{"formula": "CsRbAu2S4", "sg": "P4/m", "xc": "r2SCAN+rVV10", "energy of mixing from RbAuS2 and CsAuS2 in the P4/mbm structure [meV/atom]": 1.549}